Compound, System, Method, Remark, HOMO energy relative to the vacuum level on the atom's side [eV], ε_LUMO relative to E_vac on the atom's side [eV]
Co/1H-WSe₂ free-standing monolayer with a four-Se vacancy cluster made of two adjacent empty columns (one Co atom), "where it lands, in a periodic sheet of 77 atoms", HSE06+rVV10 on r2SCAN+rVV10 geometries, -, -5.43, -4.39
one Ru atom on free-standing monolayer 1H-MoS2 with one S vacancy in the upper face, "where it lands from above, in a periodic sheet of 80 atoms", r2SCAN+rVV10, -, -5.37, -4.35
single Zn atom on freestanding 1T-PtSe₂ monolayer with one Se vacancy in the top Se layer, "where it lands from above, in a periodic sheet of 47 atoms", r2SCAN+rVV10, -, -5.33, -4.78
one Ag atom on free-standing pristine monolayer 1H-MoS2, "where it lands, in a periodic sheet of 81 atoms", HSE06+rVV10 on r2SCAN+rVV10 geometries, -, -4.51, -4.06
single Ni atom on freestanding 1T-ZrS₂ monolayer with one S vacancy in the top S layer, "where it lands from above, in a periodic sheet of 47 atoms", r2SCAN+rVV10, -, -5.60, -5.12
one Ag atom on free-standing single-layer h-BN with a tetravacancy (one N and its three neighbours) where O replaces each of the 6 rim atoms, "where it lands, in a periodic sheet of 68 atoms", HSE06+rVV10 on r2SCAN+rVV10 geometries, -, -3.60, -2.07
single Sb atom on freestanding 1T-HfSe₂ monolayer with one Se vacancy in the top Se layer, "where it lands from above, in a periodic sheet of 47 atoms", HSE06+rVV10 on r2SCAN+rVV10 geometries, the spin state depends on the k-mesh, -5.73, -5.18
Ta/1H-WS₂ free-standing monolayer with two adjacent top-face S monovacancies (one Ta atom), "where it lands from above, in a periodic sheet of 79 atoms", r2SCAN+rVV10, -, -4.88, -4.38